Computed values

PBEsol run on MgBeSi2As4 [I-4] finished: electron effective mass = 0.44 m_0
PBEsol run on ordered Cd₀.₂Zn₀.₈Se [No. 160], -1.5% (0001) biaxial strain finished: cell volume per atom = 23.0 Å³/atom